Calculated properties

We ran derived from a search for surface states (r2SCAN+rVV10) on Be3TeSe2 (space group Imm2) (remark: may differ on a face or cut of like energy) and found that its surface band gap as a percentage of the bulk gap at the semi-local level is 91 %.
We ran r2SCAN+U on PbCo7F16 (space group C2) and found that its magnetization M is 0.1 μB/atom.